First-principles data

Compound & Symmetry & Method & Result \\
\hline
FeV$_3$Nb$_2$ & P6$_3$/mmc & r²SCAN & J$_s$ 0.11 T; spin polarisation at the Fermi level 30 % \\
Ni$_8$MnLa$_3$ & R3m & r²SCAN & J$_s$ 0.33 T; spin polarisation at the Fermi level -17 % \\
UInLiBr$_6$ & P-31c & r2SCAN+U & J$_s$ 0.074 T \\
UAc$_2$Rb$_3$S$_6$ & C2/m & r2SCAN+rVV10 & J$_s$ 0.093 T \\
NpAlLaO$_6$ & P-31c & r²SCAN & J$_s$ 0.093 T \\
Ca2LaAu & Cmcm & r²SCAN & J$_s$ 0.019 T; spin polarisation at the Fermi level -18 % \\
Ti3Fe4Ge2Si2 & Immm & r²SCAN & J$_s$ 0.59 T; spin polarisation at the Fermi level -20 % \\
ZnCu$_2$O$_4$ & P3m1 & r²SCAN & J$_s$ 0.22 T; spin polarisation at the Fermi level 16 % \\
NiFe$_4$Ge$_2$ & R-3m & r²SCAN & J$_s$ 1.41 T; spin polarisation at the Fermi level 4 % \\
Ti3CoIr2 & P4/mmm & r²SCAN & J$_s$ 0.11 T; spin polarisation at the Fermi level -2 % \\
RhLa$_8$Ge$_5$ & I-4 & r²SCAN & J$_s$ 0.017 T; spin polarisation at the Fermi level 1 % \\
Ba5Zn & C2/m & r²SCAN & J$_s$ 0.017 T; spin polarisation at the Fermi level 1 % \\